Simulation summary

bare Ru(0001) versus methylated amorphous SiO2 (a model of SiOCH), with 2.8 Si-CH3 and 1.4 OH per nm², initial uptake of bis(ethylcyclopentadienyl)ruthenium after the inhibitor chlorotrimethylsilane (100 Pa; a full layer wherever it stays), precursor at 10 Pa; transition-state theory on rev-vdW-DF2//r2SCAN+rVV10 (no better than guessing on published processes) (remark: this method missed its lab check on sticking probabilities; first steps on ideal surfaces, not a film's selectivity; one patch of a glass that a learned potential made; the slab may have a lower form; this approach missed its lab check on selectivity; uptake on Ru(0001) may be too high; uptake on SiOCH may be too high); lg of the substrate-to-substrate uptake rate ratio, Ru(0001) divided by SiOCH, T = 250 °C 17.8; lg of the substrate-to-substrate uptake rate ratio, Ru(0001) divided by SiOCH, T = 350 °C 15.0
gas-phase reaction TeMe(OMe) → TeMe + OMe; CCSD(T)//PBE0-D3(BJ) (remark: not checked against measurements; spin-orbit coupling is treated only roughly); bond dissociation enthalpy, ΔH_298 213.2 kJ/mol
wurtzite GaN with Mg on 12.5% of the cation sites and Si on 12.5% of the cation sites, stress-free, one quasi-random Ga36Mg6Si6N48 cell; GGA-PBEsol (remark: not checked against measurements); lattice constant a 3.174 Å; lattice constant c 5.154 Å
ordered Hf₀.₅Zr₀.₅O₂ in No. 7, F–H defect pair (F_O–Hᵢ), polar orthorhombic phase, Hf and Zr in alternate (001) planes, charge +1, spin 1/2, on the O site with 1 Hf and 2 Zr at a mean 2.11 Å, about C1 symmetry, nucleus: O with 2 Zr at 2.02 to 2.22 Å and 1 Hf at 2.08 Å, 2.22 Å from the atom with the most spin; HSE (remark: this charge is never the stable one); p-projected spin magnetization within the atom's PAW sphere 0.012 electrons